DFT results

r2SCAN on HSE06 geometries predicts that Sr on Ga's site in wurtzite GaN (space group P63mc) (charge +1, spin 1, about Cs symmetry, nucleus: Ga with 4 N at 1.91 to 1.96 Å, 1.96 Å from the atom with the most spin, mean of 2 alike) has a ⁶⁹Ga nuclear quadrupole coupling eQV_zz/h of 19.2 MHz and a net spin within the atom's Voronoi cell of -0.008 electrons.

DD-PBE0 on HSE06 geometries gives As_Ga in monoclinic gallium(III) oxide (charge +1, spin 1/2, on the Ga site with 4 O at a mean 1.84 Å, about Cs symmetry, nucleus: Ga with 6 O at 1.92 to 2.11 Å, 3.54 Å from the atom with the most spin, mean of 2 alike) (remark: this charge is never the stable one) a ⁶⁹Ga nuclear quadrupole coupling eQV_zz/h of 18.7 MHz and a net spin within the atom's Voronoi cell of 0.006 electrons.